With MEAM (force field), we obtain for moissanite-6H (SiC) (relaxed from P63mc) an energy relative to the R3m structure of -382.8 meV/atom.